Relaxed structures from a DFT study of an O vacancy near the interface of orthorhombic Hf0.5Zr0.5O2(100) on amorphous Al2O3

They can include metastable forms and reference structures, such as a clean host or a free molecule. Learned potentials proposed many of the starting structures, and made any amorphous part.

A periodic cell (Al108Hf50O361Zr50), relaxed in HSE06:
569
Lattice="11.3553 11.343 0 -11.2586 11.343 0 0 0 24.4208" pbc="T T T"
O -4.147 15.307 0.032
O 1.4 3.406 0.134
O -7.688 8.174 0.117
O 3.615 8.185 0.131
O -3.768 8.67 0.099
O 7.53 8.678 0.113
O -6.821 10.779 0.084
O 4.483 10.781 0.101
O -5.054 12.943 0.084
O 6.254 12.942 0.102
O 7.162 15.311 0.056
O -2.671 6.104 0.172
O 1.422 14.74 0.169
O -6.558 15.837 0.23
O 4.75 15.836 0.232
O -2.632 17.449 0.173
O -1.229 10.07 0.388
O 10.078 10.072 0.395
O -0.163 6.461 0.505
O -9.491 10.997 0.507
O 1.812 10.998 0.523
O -2.264 13.532 0.501
O 9.02 13.529 0.482
O -0.123 17.802 0.515
Zr -4.896 11.116 0.939
Zr 6.414 11.115 0.956
Zr -2.435 4.249 1.148
Zr 4.145 6.386 1.051
Zr -9.349 12.996 1.108
Zr 1.959 12.992 1.138
Zr -2.394 15.589 1.145
Zr 4.195 17.727 1.055
Zr -0.203 8.311 1.229
Zr -0.155 19.654 1.232
Hf 1.084 5.065 1.393
Hf 1.123 16.412 1.419
Hf -3.751 7.211 1.501
Hf -8.059 9.737 1.455
Hf 3.246 9.743 1.475
Hf -5.721 14.386 1.458
Hf 5.588 14.39 1.468
Hf -3.703 18.557 1.508
Hf -1.389 11.962 1.55
Hf 9.921 11.963 1.55
O -7.483 13.172 1.79
O 3.826 13.176 1.807
O -3.153 10.963 1.956
O 8.157 10.966 1.966
O -0.65 4.054 2.067
O 1.534 8.623 2.075
O -0.614 15.406 2.082
O 1.587 19.962 2.072
O -5.378 6.188 2.235
O 5.926 6.193 2.236
O -1.857 7.929 2.414
O -1.809 19.272 2.421
O 0.422 1.15 2.479
O 2.793 5.653 2.503
O -6.219 10.223 2.455
O 5.087 10.226 2.471
O 0.463 12.492 2.488
O 2.844 16.995 2.521
O -3.955 14.762 2.552
O 7.356 14.762 2.562
O -7.45 8.01 2.734
O 3.852 8.012 2.741
O -5.207 12.569 2.702
O 6.102 12.569 2.712
O 1.631 3.409 2.771
O -2.938 5.673 2.795
O 1.673 14.752 2.788
O -2.894 17.016 2.799
O -0.756 10.299 2.877
O -0.706 21.646 2.877
O 0.38 6.429 3.082
O -4.206 8.553 3.095
O 7.101 8.557 3.101
O -8.654 10.948 3.116
O 2.649 10.96 3.123
O 0.43 17.773 3.091
O -1.861 13.126 3.21
O 9.449 13.132 3.203
O -6.378 15.303 3.205
O 4.93 15.304 3.215
Zr -2.514 9.658 3.705
Zr 8.796 9.66 3.71
Zr -6.913 11.98 3.72
Zr 4.398 11.985 3.733
Zr -0.152 2.897 3.77
Zr 2.109 7.436 3.785
Zr -0.112 14.24 3.778
Zr 2.163 18.78 3.786
Zr -4.713 5.134 3.862
Zr -4.668 16.477 3.859
Hf 3.075 4.089 4.105
Hf -1.417 6.373 4.071
Hf -5.976 8.653 4.085
Hf 5.331 8.655 4.09
Hf -10.498 10.901 4.098
Hf 0.803 10.902 4.104
Hf -3.697 13.19 4.073
Hf 7.614 13.192 4.078
Hf 3.123 15.435 4.116
Hf -1.373 17.716 4.075
O -3.568 11.124 4.629
O 7.741 11.126 4.634
O -8.062 13.373 4.624
O 3.246 13.377 4.634
O -1.279 4.347 4.663
O -5.845 6.624 4.707
O 5.463 6.625 4.705
O 0.962 8.87 4.655
O -1.234 15.69 4.67
O 1.011 20.213 4.654
O 0.161 1.289 5.117
O 2.424 5.831 5.107
O -2.08 8.108 5.083
O -6.605 10.396 5.111
O 4.7 10.397 5.12
O 0.207 12.634 5.124
O 2.47 17.178 5.121
O -2.032 19.45 5.087
O -4.312 14.883 5.176
O 6.995 14.884 5.181
O 1.326 3.552 5.402
O -3.198 5.834 5.38
O -7.738 8.129 5.384
O 3.567 8.128 5.386
O -5.44 12.643 5.375
O 5.868 12.645 5.38
O 1.374 14.896 5.412
O -3.152 17.177 5.381
O -0.866 21.717 5.448
O -0.914 10.375 5.451
O -0.162 6.585 5.801
O -4.665 8.869 5.795
O 6.64 8.87 5.799
O -9.199 11.101 5.828
O 2.106 11.102 5.832
O -2.404 13.382 5.823
O 8.906 13.383 5.822
O -6.898 15.65 5.83
O 4.407 15.653 5.839
O -0.118 17.926 5.807
Zr -2.552 4.088 6.411
Zr 4.235 6.368 6.404
Zr -0.292 8.636 6.406
Zr -4.791 10.904 6.39
Zr 6.517 10.905 6.394
Zr -9.3 13.134 6.402
Zr 2.006 13.134 6.409
Zr -2.505 15.431 6.412
Zr 4.283 17.713 6.409
Zr -0.243 19.978 6.406
Hf 0.966 5.149 6.717
Hf -3.538 7.426 6.712
Hf -8.043 9.702 6.743
Hf 3.265 9.703 6.745
Hf -1.275 11.965 6.728
Hf 10.034 11.964 6.725
Hf -5.759 14.222 6.742
Hf 5.547 14.223 6.748
Hf 1.016 16.493 6.726
Hf -3.489 18.77 6.714
O -0.722 3.999 7.306
O -5.223 6.276 7.258
O 6.085 6.275 7.255
O 1.537 8.61 7.306
O -2.99 10.839 7.319
O 8.319 10.84 7.32
O -7.473 13.076 7.306
O 3.834 13.075 7.311
O -0.674 15.342 7.309
O 1.587 19.947 7.306
O 0.462 1.121 7.725
O 2.731 5.68 7.686
O 0.509 12.463 7.729
O 2.784 17.02 7.705
O -1.777 7.96 7.759
O -6.252 10.213 7.791
O 5.055 10.214 7.796
O -3.992 14.764 7.751
O 7.316 14.764 7.753
O -1.728 19.303 7.761
O -2.851 5.679 7.989
O -7.404 7.964 8.007
O 3.904 7.964 8.004
O -0.661 10.211 8.045
O -5.113 12.504 8.044
O 6.195 12.504 8.045
O -2.803 17.023 7.989
O -0.61 21.554 8.041
O 1.617 3.398 8.051
O 1.665 14.742 8.061
O 0.388 6.307 8.444
O 0.439 17.65 8.45
O -4.13 8.529 8.45
O 7.177 8.53 8.451
O -8.607 10.822 8.498
O 2.7 10.823 8.502
O -1.845 13.125 8.483
O 9.464 13.125 8.483
O -6.347 15.339 8.482
O 4.959 15.336 8.49
Zr -0.186 2.868 9.048
Zr -4.669 5.162 9.012
Zr 2.131 7.385 9.005
Zr -4.621 16.506 9.01
Zr 2.179 18.729 9.011
Zr -2.455 9.715 9.085
Zr 8.854 9.716 9.085
Zr -6.861 11.926 9.051
Zr 4.446 11.927 9.053
Zr -0.141 14.21 9.051
Hf -10.471 10.815 9.3
Hf 0.836 10.812 9.302
Hf 3.114 3.995 9.363
Hf -1.412 6.395 9.355
Hf -5.911 8.576 9.408
Hf 5.394 8.579 9.407
Hf -3.642 13.193 9.422
Hf 7.667 13.192 9.422
Hf 3.16 15.346 9.373
Hf -1.365 17.736 9.355
O -5.915 6.539 9.834
O 5.395 6.542 9.828
O 0.951 8.811 9.93
O -8.046 13.31 9.949
O 1.001 20.157 9.928
O -1.21 4.373 10.009
O -3.577 11.174 9.985
O 7.728 11.172 9.985
O 3.263 13.314 9.955
O -1.167 15.715 10.003
O 2.483 5.732 10.209
O 2.516 17.078 10.239
O 0.216 1.196 10.291
O 0.264 12.538 10.294
O -4.206 14.938 10.332
O 7.098 14.937 10.335
O -1.997 8.122 10.416
O -1.947 19.463 10.415
O -3.227 5.888 10.548
O -6.55 10.335 10.509
O 4.755 10.338 10.513
O -3.177 17.23 10.547
O -0.983 10.436 10.644
O 10.32 10.437 10.638
O 1.321 3.481 10.717
O -7.767 8.062 10.669
O 3.539 8.067 10.663
O -5.506 12.695 10.73
O 5.802 12.695 10.726
O 1.369 14.825 10.726
O -4.513 8.9 11.008
O 6.792 8.9 11.01
O -0.18 6.619 11.175
O -9.183 10.929 11.197
O 2.121 10.925 11.205
O -2.353 13.367 11.168
O 8.951 13.366 11.169
O -6.881 15.574 11.23
O 4.424 15.58 11.236
O -0.124 17.961 11.177
Zr -9.382 12.903 11.533
Zr 1.924 12.9 11.533
Zr 4.106 6.276 11.626
Zr 4.157 17.621 11.641
Zr -2.682 4.16 11.656
Zr -0.237 8.757 11.655
Zr -4.785 10.862 11.707
Zr 6.518 10.86 11.707
Zr -2.63 15.502 11.655
Zr -0.192 20.101 11.651
Hf 0.781 5.045 11.886
Hf 0.849 16.399 11.891
Hf -3.425 7.419 11.965
Hf -3.38 18.757 11.962
Hf -7.913 9.54 12.119
Hf 3.396 9.534 12.127
Hf -1.249 11.952 12.186
Hf 10.057 11.954 12.187
Hf -5.941 14.072 12.244
Hf 5.367 14.068 12.237
O -5.399 6.846 12.343
O 5.909 6.834 12.338
O -0.867 4.121 12.666
O 2.336 5.948 12.676
O -2.864 10.682 12.719
O 8.438 10.685 12.723
O -0.806 15.472 12.658
O 2.404 17.273 12.731
O 1.504 8.54 12.801
O -7.848 13.32 12.773
O 3.454 13.321 12.775
O 1.559 19.88 12.79
O 0.383 1.644 12.926
O 0.432 12.989 12.93
O -4.158 14.721 12.962
O 7.149 14.714 12.964
O -2.995 5.708 13.101
O -1.627 8.088 13.132
O -0.189 10.352 13.132
O -2.946 17.047 13.1
O -1.584 19.431 13.125
O -0.134 21.696 13.112
O -6.099 9.788 13.185
O 5.208 9.788 13.187
O -5.148 12.247 13.224
O 6.135 12.248 13.221
O -7.487 7.703 13.44
O 3.818 7.704 13.416
O 7.388 8.244 13.836
O -3.911 8.258 13.835
O -1.873 1.969 13.92
O 1.365 3.876 13.89
Al -5.673 7.803 13.893
Al 5.626 7.789 13.887
O -8.433 10.436 13.907
O 2.871 10.42 13.928
O -1.833 13.32 13.911
Al -0.296 14.329 13.946
O 1.409 15.221 13.916
Al -0.334 2.987 13.955
Al 2.112 7.143 14.032
Al 2.158 18.506 14.049
Al -2.619 9.505 14.086
Al 8.662 9.505 14.088
O 4.452 15.141 14.148
Al 2.883 2.911 14.194
Al 1.2 9.89 14.214
Al 2.927 14.248 14.199
O -6.849 15.141 14.159
Al 1.252 21.253 14.197
Al -3.346 14.068 14.364
Al 7.966 14.058 14.364
O 0.301 6.365 14.453
O 0.356 17.719 14.466
Al -3.623 5.737 14.75
Al -1.129 7.346 14.738
Al -3.59 17.083 14.744
Al -1.087 18.7 14.733
O -5.376 6.077 14.794
O 5.913 6.073 14.799
Al 6.42 11.66 14.85
Al -4.848 11.66 14.851
Al -7.087 9.937 15.01
Al 4.2 9.911 15.033
Al 4.428 5.194 15.218
Al 4.519 16.521 15.204
O 2.736 5.82 15.252
O 1.596 8.391 15.305
O -3.508 10.546 15.279
O 7.755 10.54 15.274
O 1.628 19.765 15.29
O -3.207 4.133 15.41
Al 1.006 4.985 15.403
O -1.253 9.038 15.416
O -3.175 15.483 15.417
Al 1.007 16.313 15.404
O 2.8 17.16 15.358
O -1.232 20.397 15.398
O -6.021 8.521 15.495
O 5.274 8.504 15.492
O -4.259 13.148 15.503
O 7.037 13.141 15.494
O -8.938 13.449 15.549
O -0.478 3.882 15.596
O -10.533 10.966 15.639
O 2.375 13.443 15.558
O -0.459 15.219 15.587
O -2.384 6.596 15.741
O 0.79 10.946 15.666
O -2.341 17.94 15.729
O -6.235 11.308 15.81
O 5.037 11.298 15.821
O -8.06 9.918 16.529
Al -9.603 12.238 16.505
Al 1.698 12.239 16.513
Al -1.925 3.991 16.647
O 3.255 9.841 16.575
Al -0.261 9.92 16.619
Al -0.25 21.304 16.588
Al -1.895 15.335 16.653
O 4.418 4.912 16.978
Al -5.174 8.147 17.003
Al 6.136 8.135 16.989
Al 2.236 8.523 16.97
Al -3.073 10.297 16.973
Al 8.2 10.303 16.966
O 4.488 16.243 16.957
Al 2.251 19.978 16.951
O 1.193 5.232 17.242
Al -3.93 13.332 17.197
Al 7.377 13.335 17.186
O 1.205 16.574 17.226
O -2.228 2.327 17.261
O -3.436 8.622 17.343
O 7.867 8.622 17.325
O -2.178 13.669 17.269
O -4.653 6.457 17.433
O 9.804 10.901 17.442
O -4.604 17.798 17.426
O -1.464 10.88 17.466
Al -6.967 10.99 17.493
Al 4.325 10.96 17.504
Al 2.96 17.004 17.481
O 0.466 1.365 17.746
Al -2.747 6.869 17.686
Al -2.697 18.219 17.664
Al 2.929 5.498 17.79
O 0.746 9.097 17.832
O -3.933 11.638 17.767
O 7.343 11.643 17.768
O -8.475 11.961 17.848
O 0.52 12.73 17.759
O 3.126 18.721 17.778
O 0.754 20.503 17.811
O 3.095 7.277 17.899
O -5.955 9.413 17.933
O 5.374 9.398 17.93
O 2.831 11.951 17.852
O -4.808 14.573 17.907
O 6.49 14.569 17.883
Al -5.319 16.206 17.897
Al 5.983 16.203 17.912
O -2.31 5.071 17.989
O -2.278 16.421 17.987
Al -1.148 12.545 18.194
Al 10.158 12.546 18.185
O -0.959 7.122 18.305
O -0.939 18.488 18.27
Al 0.214 5.811 18.612
Al 0.252 17.188 18.602
O -6.201 11.645 18.995
O 5.084 11.568 19.042
Al -9.627 12.398 19.172
Al 1.69 12.433 19.174
Al 0.067 8.294 19.337
O 3.146 16.682 19.302
Al 0.085 19.675 19.314
O 1.256 6.918 19.543
Al -4.383 11.447 19.473
Al 6.951 11.442 19.486
O 1.252 18.333 19.493
Al -6.317 9.208 19.615
Al 5.022 9.28 19.618
O -3.323 6.801 19.724
O 1.7 14.188 19.743
O -5.469 16.31 19.663
O 5.904 16.282 19.677
O -3.302 18.148 19.732
O -1.146 2.083 19.761
O 1.642 2.787 19.757
O -0.469 4.698 19.785
O -8.094 9.184 19.841
O 3.229 9.287 19.836
O -1.098 13.44 19.767
O -0.43 16.064 19.775
Al 3.095 18.578 19.763
Al 3.032 7.444 19.857
O -6.32 7.471 19.87
O 4.959 7.529 19.918
Al -2.27 5.126 19.964
O -10.793 11.165 19.983
O 0.523 11.185 19.997
Al -2.239 16.483 19.96
Al 3.023 3.926 20.093
O -2.525 11.5 20.066
O 8.784 11.496 20.069
O -1.434 20.238 20.149
O -1.446 8.888 20.162
Al 3.08 15.221 20.249
O -3.2 3.692 20.319
Al -5.001 6.458 20.347
Al 6.276 6.476 20.348
O -6.845 14.179 20.307
O 4.483 14.178 20.328
O -3.178 15.052 20.308
Al 0.061 3.157 20.411
O -4.914 10.016 20.363
O 6.439 10.017 20.387
Al -6.838 12.427 20.434
O -4.478 12.981 20.358
O 6.825 12.976 20.356
Al 0.103 14.529 20.408
O -8.504 11.855 20.499
O 2.797 11.92 20.523
Al 4.489 12.424 20.457
Al -5.033 14.729 20.452
Al 6.31 14.726 20.484
Al -2.696 13.32 20.638
Al 8.623 13.305 20.642
Al -1.082 10.596 20.663
Al 10.232 10.586 20.672
Al -9.258 10.222 20.751
Al 2.037 10.284 20.769
O 0.875 8.909 20.963
O 0.868 20.269 20.98
Al -2.398 7.689 21.152
Al -2.364 19.037 21.152
O -1.986 5.986 21.57
O -1.947 17.334 21.569
O 3.025 7.221 21.807
O 3.083 18.507 21.812
O 2.486 4.317 21.867
O 2.538 15.632 21.939
O -3.563 8.706 22.033
O -6.271 11.646 21.961
O 5.041 11.644 21.978
O 0.198 2.744 22.122
O -4.887 6.255 22.083
O 7.741 8.706 22.055
Al -5.004 10.302 22.112
Al 6.318 10.306 22.133
O 0.237 14.092 22.118
O -4.861 17.609 22.081
O -5.066 14.88 22.27
O 6.273 14.864 22.295
O 0.464 6.37 22.44
Al 0.266 8.127 22.415
O -8.526 10.085 22.419
O 2.775 10.118 22.428
O -1 10.546 22.413
O 10.288 10.556 22.424
O -2.55 13.419 22.408
O 8.775 13.408 22.408
Al 0.312 19.453 22.421
O 0.51 17.696 22.451
Al 2.123 5.906 22.616
O -6.012 8.888 22.561
O 5.292 8.905 22.58
Al 2.169 17.242 22.651
Al -7.714 8.545 22.807
Al 3.589 8.583 22.838
Al 1.798 2.993 22.87
O -1.443 7.983 22.906
Al 1.81 14.32 22.918
O -1.397 19.322 22.91
Al -4.713 7.78 23.113
Al 6.587 7.785 23.122
Al -7.631 11.481 23.101
Al 3.684 11.499 23.125
Al -1.243 6 23.295
Al -1.205 17.343 23.297
Al -1.127 2.469 23.422
Al -2.467 9.571 23.412
Al 8.842 9.574 23.421
O -3.89 10.859 23.395
O 7.424 10.868 23.413
O -8.538 12.948 23.37
O 2.768 12.955 23.399
Al -1.095 13.812 23.428
Al 7.342 13.844 23.409
Al -4.01 13.857 23.363
Al -5.217 16.333 23.405
Al 6.103 16.327 23.414
O -1.268 4.224 23.782
O 0.816 8.942 23.838
Al 0.241 10.677 23.832
O -1.226 15.569 23.78
O 0.855 20.279 23.843
Al 0.285 22.017 23.828
O -0.177 1.092 24.239
O -0.128 12.433 24.229
O 2.436 5.836 24.345
O -5.383 6.685 24.338
O 5.919 6.686 24.339
O 2.473 17.17 24.377
